First-principles data

second transition state for Ge–O bond cleavage in Ge(OH)$_{3}$-OGe(OH)$_{3}$ (GeO$_{2}$ cluster model) by NH$_{3}$ in aqueous solution, 3 further explicit waters, etchant at 1 mol/L, associative path; at this point: Ge-O forms by ωB97M-V/SMD//B3LYP-D4 => Ge-O Wiberg bond order (bond to the leaving group) 0.64, IAO net charge q(Ge) of the central atom 1.70 e, intrinsic atomic orbital (IAO) charge of the departing oxygen -0.95 e, Wiberg bond order (WBO) of the forming germanium–oxygen bond 0.07
first transition state in the aqueous cleavage of the Ge-O bond of GeCl3-OGeH3 (a cluster model of GeO2) by acid hydrolysis with H3O⁺, 3 further explicit waters, etchant at 1 mol/L, associative path; at this point: Ge-O forms by ωB97M-V/SMD//B3LYP-D4 => Ge-O Wiberg bond order (bond to the leaving group) 0.77, IAO net charge q(Ge) of the central atom 1.24 e, intrinsic atomic orbital (IAO) charge of the departing oxygen -0.88 e, Wiberg bond order (WBO) of the forming germanium–oxygen bond 0.17
the second transition state in the aqueous cleavage of the Ge-O bond of Ge(OH)2F-OSiH3 (a cluster model of SiGe's oxide) by HF2⁻, 3 further explicit waters, etchant at 1 mol/L, associative path; at this point: Ge-F forms and H transfer by ωB97M-V/SMD//B3LYP-D4 => Ge-O Wiberg bond order (bond to the leaving group) 0.65, IAO net charge q(Ge) of the central atom 1.77 e, intrinsic atomic orbital (IAO) charge of the departing oxygen -1.00 e, Wiberg bond order (WBO) of the forming germanium–fluorine bond 0.15
first intermediate in the aqueous cleavage of the Ge-O bond of Ge(OH)2F-OSiH3 (a cluster model of SiGe's oxide) by water, 3 further explicit waters, in pure water, associative path; at this point: adduct by ωB97M-V/SMD//B3LYP-D4 => Ge-O Wiberg bond order (bond to the leaving group) 0.70, IAO net charge q(Ge) of the central atom 1.78 e, intrinsic atomic orbital (IAO) charge of the departing oxygen -0.99 e
transition state 1 in the aqueous-phase Ge–O scission of the GeO$_{2}$ model cluster Ge(OGeH$_{3}$)(OH)$_{2}$-OGeH$_{3}$ by HCl, 3 further explicit waters, etchant at 1 mol/L, its parts already together, associative path; at this point: Ge-Cl forms and H transfer by ωB97M-V/SMD//B3LYP-D4 => Ge-O Wiberg bond order (bond to the leaving group) 0.56, IAO net charge q(Ge) of the central atom 1.62 e, intrinsic atomic orbital (IAO) charge of the departing oxygen -0.85 e, Wiberg bond order (WBO) of the forming germanium–chlorine bond 0.47
third transition state for Ge–O bond cleavage in GeF$_{3}$-OGe(OH)$_{3}$ (GeO$_{2}$ cluster model) by H$_{3}$PO$_{4}$ in water, 3 further explicit waters, etchant at 1 mol/L, associative path; at this point: 2 H transfers by ωB97M-V/SMD//B3LYP-D4 => Ge-O Wiberg bond order (bond to the leaving group) 0.49, IAO net charge q(Ge) of the central atom 1.79 e, intrinsic atomic orbital (IAO) charge of the departing oxygen -0.86 e
third intermediate in the aqueous cleavage of the Ge-O bond of GeCl2(OH)-OGeH3 (a cluster model of GeO2) by F⁻, 3 further explicit waters, etchant at 1 mol/L, associative path; at this point: adduct by ωB97M-V/SMD//B3LYP-D4 => Ge-O Wiberg bond order (bond to the leaving group) 0.39, IAO net charge q(Ge) of the central atom 1.49 e, intrinsic atomic orbital (IAO) charge of the departing oxygen -0.78 e, Wiberg bond order (WBO) of the new germanium–fluorine bond 0.50
first intermediate in the aqueous cleavage of the Ge-O bond of GeCl3-OGeH3 (a cluster model of GeO2) by acid hydrolysis with H3O⁺, 3 further explicit waters, etchant at 1 mol/L, associative path; at this point: adduct by ωB97M-V/SMD//B3LYP-D4 => Ge-O Wiberg bond order (bond to the leaving group) 0.74, IAO net charge q(Ge) of the central atom 1.26 e, intrinsic atomic orbital (IAO) charge of the departing oxygen -0.87 e
fourth intermediate in the aqueous cleavage of the Ge-O bond of Ge(OH)2F-OGe(OH)3 (a cluster model of GeO2) by HF, 3 further explicit waters, etchant at 1 mol/L, associative path; at this point: adduct by ωB97M-V/SMD//B3LYP-D4 => Ge-O Wiberg bond order (bond to the leaving group) 0.62, IAO net charge q(Ge) of the central atom 1.77 e, intrinsic atomic orbital (IAO) charge of the departing oxygen -0.95 e
the first transition state in the aqueous cleavage of the Ge-O bond of Ge(OH)3-OGe(OH)3 (a cluster model of GeO2) by H2PO4⁻, 3 further explicit waters, etchant at 1 mol/L, associative path; at this point: Ge-O forms by ωB97M-V/SMD//B3LYP-D4 => Ge-O Wiberg bond order (bond to the leaving group) 0.71, IAO net charge q(Ge) of the central atom 1.74 e, intrinsic atomic orbital (IAO) charge of the departing oxygen -0.92 e, Wiberg bond order (WBO) of the forming germanium–oxygen bond 0.21
first intermediate in the cleavage of the Ge–O bond of the GeO$_{2}$ cluster model GeCl$_{3}$-OGeH$_{3}$ by OH⁻ in water, 3 further explicit waters, etchant at 1 mol/L, associative path; at this point: adduct by ωB97M-V/SMD//B3LYP-D4 => Ge-O Wiberg bond order (bond to the leaving group) 0.76, IAO net charge q(Ge) of the central atom 1.33 e, intrinsic atomic orbital (IAO) charge of the departing oxygen -0.91 e
second transition state in the aqueous cleavage of the Ge-O bond of Ge(OH)3-OGe(OH)3 (a cluster model of GeO2) by HO2⁻ (keeping its O-O bond), 3 further explicit waters, etchant at 1 mol/L, associative path; at this point: Ge-O breaks by ωB97M-V/SMD//B3LYP-D4 => Ge-O Wiberg bond order (bond to the leaving group) 0.13, IAO net charge q(Ge) of the central atom 1.73 e, intrinsic atomic orbital (IAO) charge of the departing oxygen -0.96 e